* suspended 5-cation-layer-thick membrane cut parallel to the (110) plane of polar orthorhombic HfO2 (Pmn2_1), ε∥ = -1.5% (biaxial), both faces clean, (hkl) in the 3.4 × 5.1 × 3.8 Å setting: r²SCAN+rVV10 (remark: not checked against measurements; the k-mesh can miss a band edge) depth of the bulk conduction band minimum below the mean vacuum level of the two faces 2.94 eV
* unsupported 5-cation-layer (010) slab cleaved from ferroelectric o-Hf0.5Zr0.5O2 (Pca21), polarization along the c axis, alternating Hf/Zr layers, bare surfaces: one-shot HSE06 on r²SCAN+rVV10 orbitals and geometries (remark: not checked against measurements; the k-mesh can miss a band edge) EA (bulk band edge, higher-vacuum-level surface) 3.02 eV, Eea relative to the bulk conduction-band edge (face with the lower vacuum energy) 2.71 eV
* unsupported 12-cation-layer (010) slab cleaved from ferroelectric o-ZrO2 (Pca21), polar axis along c, clean surfaces: r²SCAN+rVV10 (remark: not checked against measurements; the k-mesh can miss a band edge) depth of the bulk conduction band minimum below the mean vacuum level of the two faces 3.16 eV